DFT-PBE predicts that Hf1 N8 Si3 Zr2 (P1) has a me* of 1.06 m₀. DFT-PBEsol gives hafnium zirconate (HfZrO4) (P21) a me* of 1.32 m₀.